TM run on BaAuZn2 (space group R-3m) finished: enthalpy of formation = -0.3 eV atom⁻¹
r2SCAN+SOC run on Ta2PdSi2 (space group Immm) finished: average volume per atom = 15 A^3/atom